First-principles data

| crystal | space group | system | theory | remark | result |
|---|---|---|---|---|---|
| Mg2BaSi2O7 | C2/c | -1% axial strain in the [100] direction | DFT-PBEsol | - | conduction-band effective mass 0.42 m_0 |
| Sn2MgSe3 | Immm | - | DFT-r2SCAN | doubtful: the gap is so narrow that the bands may be inverted | conduction-band effective mass 0.20 m_0 |
| CdNi3 | I4/mmm | - | DFT-PBEsol | - | N(E) within ~0.2 eV of EF 1.134 states/eV per atom; degree of spin polarisation around EF -53.61 %; maximum local spin moment 0.344 μ_B |
| AlBi3O6 | R3 | 9 GPa | mBJ | - | conduction-band effective mass 1.13 m_0 |